Calculations on P_{S} in CdZnBe3S5 (space group P1, #1) with the study of a defect (r2SCAN+rVV10, along one configuration coordinate) yield a HR factor of the defect of 8.3 and a room-temperature linewidth of the acceptor emission band of 0.37 eV.

With the study of a defect (r2SCAN, along one configuration coordinate), we obtain for As_{Se} in Cu2MgSiSe3S (space group Cm, #8) a HR factor of the defect of 4.7 and a room-temperature linewidth of the acceptor emission band of 0.24 eV.

With the study of a defect (r2SCAN, along one configuration coordinate), we obtain for Ni on Cu's site in chalcopyrite CuGaS2 (space group I-42d) a HR factor of the defect of 6.0 and a room-temperature linewidth of the acceptor emission band of 0.23 eV.

Calculations on S_{Cl} in HfTe8Cl6 (space group P-1, #2) with the study of a defect (r2SCAN+rVV10, along one configuration coordinate) yield a HR factor of the defect of 24.5 and a room-temperature linewidth of the acceptor emission band of 0.32 eV.

With the study of a defect (r2SCAN, along one configuration coordinate), we obtain for Ni_{Cu} in CuBe2AlS4 (space group I-4, #82) a HR factor of the defect of 5.2 and a room-temperature linewidth of the acceptor emission band of 0.32 eV.

With the study of a defect (r2SCAN+rVV10, along one configuration coordinate), we obtain for O_{F} in PdP4F12 (space group I-43m, #217) a HR factor of the defect of 12.8 and a room-temperature linewidth of the acceptor emission band of 0.64 eV.

Calculations on Pb_{Bi} in CaBi2O4 (space group C2/c, #15) with the study of a defect (r2SCAN, along one configuration coordinate) yield a HR factor of the defect of 16.1.

With the study of a defect (r2SCAN, along one configuration coordinate), we obtain for Ca_{La} in La2TeO6 (space group P212121, #19) a HR factor of the defect of 23.3.

Calculations on Au_{Hg} in wurtzite-stannite Ag2HgSnS4 with the study of a defect (r2SCAN+rVV10, along one configuration coordinate) yield a HR factor of the defect of 14.1 and a room-temperature linewidth of the acceptor emission band of 0.23 eV.

With the study of a defect (r2SCAN+rVV10, along one configuration coordinate), we obtain for Sb_{Te} in Cd3BeTe4 (space group P-43m, #215) a HR factor of the defect of 11.1 and a room-temperature linewidth of the acceptor emission band of 0.25 eV.

Calculations on Sb_{Te} in Ga2AlTe3 (space group C2/m, #12) with the study of a defect (r2SCAN+rVV10, along one configuration coordinate) yield a HR factor of the defect of 8.1 and a room-temperature linewidth of the acceptor emission band of 0.24 eV.

With the study of a defect (r2SCAN, along one configuration coordinate), we obtain for Ca_{La} in La2MgO4 (space group Cmce, #64) a HR factor of the defect of 24.7 and a room-temperature linewidth of the acceptor emission band of 0.70 eV.

Calculations on Sn_{Sb} in Al4Sb3As (space group P-43m, #215) with the study of a defect (r2SCAN+rVV10, along one configuration coordinate) yield a HR factor of the defect of 4.7 and a room-temperature linewidth of the acceptor emission band of 0.22 eV.

Calculations on P_{S} in RbCuGaAlS4 (space group C2/c, #15) with the study of a defect (r2SCAN, along one configuration coordinate) yield a HR factor of the defect of 8.4.

Calculations on Pd_{Ag} in K8Ag8Mg8HfSn7O32 (space group P1, #1) with the study of a defect (r2SCAN+rVV10, along one configuration coordinate) yield a HR factor of the defect of 4.0 and a room-temperature linewidth of the acceptor emission band of 0.36 eV.

With the study of a defect (r2SCAN, along one configuration coordinate), we obtain for P_{S} in Li2BaGeS4 (space group I-42m, #121) a HR factor of the defect of 13.6.